DFT results

HSE06 gives Pb2Zn3S5 [#160] (at 1.5 GPa) a volume change of -2.893 %.
SCAN predicts that Mg2HgCdSe4 [#143] (remark: doubtful: it includes the strain energy of another functional's geometry) has a formation energy from the elements of -0.9 eV/atom.
SCAN predicts that Zr3PdNi3Bi4 [#6] (remark: doubtful: it includes the strain energy of another functional's geometry) has a formation energy from the elements of -0.4 eV/atom.
PET-OMat-S (machine-learned potential) gives La3Ru2Si3 [#12] an average volume per atom of 23 Å^3/atom.